Simulation summary

TiAu<sub>2</sub> (#139) (biaxially strained by +1.2% in the (100) plane) was studied in mBEEF, where its magnetic moment equals 0.19 μB/atom.
Within PBEsol, SrAl<sub>2</sub>C<sub>2</sub> (#164) is found to have a lowest optical phonon at the zone centre (negative if imaginary) of 144.0 cm⁻¹.
Experiment gives Sc2S3 (Fddd) a band gap of 2.8 eV. Sc2S3 (R-3) was studied in r2SCAN+rVV10, where its theoretical smallest direct gap equals 2.075 eV.
barium cyanamide (#166) was studied in HSE06+BSE, where its binding energy of the lowest direct exciton equals 1.318 eV, its energy of the lowest bright exciton equals 4.341 eV and its refractive index at 589 nm with excitons equals 1.945.
Within r2SCAN, Mo<sub>6</sub>RhNi (#200) is found to have a density of 10.35 g/cm³, a mean distance to the nearest neighbour of 2.504 Å, a lattice constant a of 4.909 Å and a mean distance from the Rh site to its 12 nearest neighbours of 2.751 Å.
Within HSE06, D019 Fe3Sn (P63/mmc) (+5.4% shear strain between [11-20] and [0001]) is found to have a theoretical band gap of 0.00 eV.
Within PET-OMat-S (machine-learned potential), ordered Na<sub>0.5</sub>Li<sub>0.5</sub>InSe<sub>2</sub> (#82) is found to have a formation energy of -0.84 eV/atom.
Nb<sub>3</sub>Zn (#221) (same cell size and shape as Zr<sub>3</sub>Zn) was studied in r2SCAN, where its lowest optical phonon at the zone centre (negative if imaginary) equals 123.3 cm⁻¹.
Within HISS, zinc gallate (#63) is found to have a volume of 9.3 Å³/atom.
Within HSE06, CsRbLi<sub>4</sub>BiSb (#25) is found to have a lowest optical phonon at the zone centre (negative if imaginary) of 36.28 cm⁻¹.
Within r2SCAN, KNa<sub>2</sub>LaI<sub>6</sub> (#146) (biaxially strained by +0.5% in the (0001) plane) is found to have a lattice constant a of 8.238 Å, a lattice constant c of 22.37 Å, a density of 3.734 g/cm³, a mean distance to the nearest neighbour of 3.220 Å, a shortest distance from Na to its first shell of neighbours of 3.185 Å and a longest distance from Na to its first shell of neighbours of 3.313 Å.
Within HSE06+D3(BJ), ordered In<sub>0.25</sub>Al<sub>0.75</sub>Se (#186) is found to have an electron effective mass of 0.45 m_e.
Mg<sub>5</sub>ZnO<sub>6</sub> (#164) (biaxially strained by +1.5% in the (0001) plane) was studied in r2SCAN, where its strain normal to the (0001) plane equals -0.625 %.
Within HSE06, Ba<sub>2</sub>MgH<sub>6</sub> (#225) is found to have a theoretical band gap of 3.38 eV.
Within optB88-vdW, HfZr<sub>2</sub>Cu (#123) (biaxially strained by -0.8% in the (001) plane) is found to have a volume of 19.7 Å³/atom.
Li<sub>2</sub>ZrI<sub>6</sub> (#148) was studied in LDA, where its elastic constant C13 equals 9.77 GPa, its elastic constant C33 equals 33.85 GPa, its elastic constant C44 equals 10.10 GPa and its Poisson's ratio (Hill average) equals 0.244.
ordered AlSb<sub>0.5</sub>As<sub>0.5</sub> (#123) (+1.2% uniaxial deformation along [110]) was studied in r2SCAN+SOC, where its density of states within about 0.2 eV of the Fermi level equals 0.475 states/eV per atom, its mean Fermi velocity equals 6.153 10⁵ m/s, its energy relative to the unstrained cell equals 0.962 meV/atom and its uniaxial stress, positive in tension equals 1.343 GPa.
LaYO2 (R-3m) was studied in r2SCAN, where its volume equals 20.9 Å³/atom.
Within PBEsol, Ta<sub>2</sub>CdCl<sub>6</sub> (#12) (same cell size and shape as V<sub>2</sub>CdCl<sub>6</sub>) is found to have a density of states within about 0.2 eV of the Fermi level of 0.338 states/eV per atom.
ordered Mg<sub>0.5</sub>Cd<sub>0.5</sub>Te<sub>0.5</sub>S<sub>0.5</sub> (#6) (+3.6% shear deformation between [001] and [010]) was studied in HSE06, where its lowest optical phonon at the zone centre (negative if imaginary) equals 28.82 cm⁻¹.
Within r2SCAN+SOC, TiVGe<sub>2</sub>Si<sub>2</sub> (#22) is found to have a volume of 14.1 Å³/atom.
V<sub>2</sub>GaC (#160) was studied in PET-OMat-S (machine-learned potential), where its shear modulus (Hill average) equals 117.7 GPa, its Young's modulus (Hill average) equals 284.3 GPa, its elastic constant C11 equals 311.9 GPa, its elastic constant C12 equals 69.23 GPa, its elastic constant C13 equals 102.6 GPa and its elastic constant C33 equals 286.2 GPa.
As measured, SrO2 (I4/mmm) has a formation enthalpy of -153.6 kcal/mol, or -2.22 eV/atom (298 K). strontium peroxide (#15) was studied in MACE-MPA-0 (machine-learned potential), where its formation energy equals -2.08 eV/atom.
CdPb<sub>2</sub>I<sub>6</sub> (#12) was studied in rVV10, where its volume equals 41.1 Å³/atom.
Within LDA, KAsS2 (P-3m1) is found to have a formation energy of -0.69 eV/atom.
Within r2SCAN, ordered Ge<sub>0.5</sub>Si<sub>2.5</sub>N<sub>4</sub> (#216) (+1.6% uniaxial deformation along [111]) (remark: without LO-TO splitting) is found to have a highest zone-center phonon of 972 cm-1.
Within PET-OMat-S (machine-learned potential), VNb<sub>2</sub>Pt (#131) is found to have an elastic constant C44 of 67.93 GPa, a Poisson's ratio (Hill average) of 0.310, a longitudinal speed of sound in a polycrystal of 5.452 km/s, a transverse speed of sound in a polycrystal of 2.860 km/s and an elastic Debye temperature of 374.4 K.
Within PET-OMat-S (machine-learned potential), NaCdIrH<sub>6</sub> (#216) (at a pressure of 5 GPa) (remark: without LO-TO splitting) is found to have a highest zone-center phonon of 2072 cm-1.
Within rVV10, TeAsI (P63mc) is found to have a formation energy of -0.30 eV/atom.
Within GAM, Zr<sub>8</sub>LiPdAg<sub>2</sub> (#139) is found to have a formation energy of -0.06 eV/atom.
Within PBEsol, Ga<sub>2</sub>Al<sub>2</sub>BAs<sub>5</sub> (#160) is found to have a volume of 20.9 Å³/atom.
AgLi2LaP2 (P-3m1) (+3% uniaxial strain along [0001], other dimensions held) was studied in PET-MAD-S 1.6 (machine-learned potential), where its energy relative to the unstrained cell equals 5.904 meV/atom and its uniaxial stress, positive in tension equals 3.377 GPa.